Computed values

At the PET-MAD-S 1.6 (machine-learned potential) level, Cu₂MoWO₇ [P-1, no. 2] shows an energy of mixing ΔE_mix (reference states: Cu₂Mo₂O₇ and Cu₂W₂O₇, both in space group P-1) of -2.397 meV per atom.